Si–H bond-breaking reaction of the model silicon cluster SiH(SiH3)2-H with water in the aqueous phase, 1 further explicit water, in pure water, direct path with no adduct by B3LYP-D4/C-PCM (remark: this method missed its lab check) -> free energy difference at 25 °C between the two points that fix the ωB97M-V barrier (upper minus lower) 176.2 kJ/mol
HF attack on cluster-modeled low-k organosilicate (SiF3-CH3) in water with Si-C bond rupture, no further explicit waters, etchant at 1 mol/L, direct path with no adduct by B3LYP-D4/C-PCM (remark: this method missed its lab check) -> free energy difference at 25 °C between the two points that fix the ωB97M-V barrier (upper minus lower) 182.8 kJ/mol
breaking of the Hf-O bond by aqueous F⁻ in hafnium silicate modeled as the cluster HfF3-OSi(OH)3, 3 additional explicit water molecules, 1 M etchant, pathway in which the metal first binds the incoming group by B3LYP-D4/C-PCM (remark: this method missed its lab check; rough, as its top isn't a saddle; the metal has fewer neighbors than in many solids, so may react far more easily than its film; the metal may hold too few waters; ωB97M-V's barriers on metals are below measured ones; forms with a further bridge, which can be much lower, were left out) -> free energy difference at 25 °C between the two points that fix the ωB97M-V barrier (upper minus lower) 57.7 kJ/mol
cleavage of the Si–N bond by H3PO4 in water for the Si(CH2SiH3)(OH)2-NHSiH3 cluster model of SiCN, plus 3 explicit H2O, etchant conc. 1 M, proceeding associatively by B3LYP-D4/C-PCM (remark: this method missed its lab check; ωB97M-V's Si-N barriers are far below those from measured etch rates) -> free energy difference at 25 °C between the two points that fix the ωB97M-V barrier (upper minus lower) 37.1 kJ/mol